First-principles data

Calculations on CdHg2Mn2O5 [R3m] (on the lattice of CdHg2Zn2O5) with r²SCAN+rVV10 yield a net magnetic moment of 0.94 μB/atom.
With BEEF-vdW, we obtain for NiRhAl2 [P4/mmm] a density of states within about 0.2 eV of the Fermi level of 0.561 states/eV per atom and a mean Fermi velocity of 4.745 10⁵ m/s.
With DFT-HSE06, we obtain for BaPdZn2 [R-3m] (remark: without LO-TO splitting) a highest zone-center phonon frequency of 164 cm-1.
Calculations on SrAlInSnO₆ [R3] with DFT-HSE06 yield a volume of 12.2 Å³/atom.